DFT results

With RPBE, we obtain for an O vacancy near the interface of SiO2 on Si0.75Ge0.25(001) strained to Si (0.9 Å into the Si0.75Ge0.25 from interface 1, total charge 0, reaction: Si-Si + HF → Si-F + H-Si) (remark: one path at one site in one model; the reactants have a lower arrangement; not checked against measurements) an initial-state energy relative to the isolated neutral site and gas-phase HF of 0.47 eV.

With r²SCAN+rVV10, we obtain for intact Hf–O bond near the amorphous HfO2/amorphous In2O3 interface (2.0 Å into the amorphous HfO2 from interface 1, total charge 0, reaction: among the atoms of Hf-O + HF, a step that breaks O-H and forms O-H) (remark: one path at one site in one model; not checked against measurements) an initial-state energy relative to the isolated neutral site and gas-phase HF of -1.31 eV and an energy change from the isolated neutral site and gaseous HF to the final state of -0.80 eV.

With r²SCAN+rVV10, we obtain for a defect-free In-O bonding site near the interface of an a-SiO2 film on a-InGaZnO4 (model 2) (0.4 Å into the amorphous SiO2 from interface 1, total charge 0, reaction: In-O + HF → In-F + H-O) (remark: one path at one site in one model; the bonds that change differ from those named; not checked against measurements) an initial-state energy relative to the isolated neutral site and gas-phase HF of -0.35 eV and an energy of the transition state with respect to the neutral site plus free HF of 0.85 eV.

With DFT-r2SCAN, we obtain for intact Ga–O bond near the amorphous Al2O3/amorphous In3GaZn2O8 interface (0.4 Å into the amorphous Al2O3 from interface 1, total charge 0, reaction: Ga-O + HF → Ga-F + H-O) (remark: one path at one site in one model; not checked against measurements) an initial-state energy relative to the isolated neutral site and gas-phase HF of -0.02 eV and an energy of the transition state with respect to the neutral site plus free HF of 0.21 eV.

Calculations on an O vacancy near the interface of HfO2/SiO2 on Si(001) (2.6 Å into the amorphous SiO2 from interface 1, the upper (001) face of Si against SiO2, total charge 0, reaction: among the atoms of Si-Si + HF, a step that breaks F-H and forms Hf-O, O-Hf, Si-H and Si-F) with DFT-r2SCAN (remark: one path at one site in one model; the reactants have a lower arrangement; not checked against measurements) yield an initial-state energy relative to the isolated neutral site and gas-phase HF of 0.22 eV.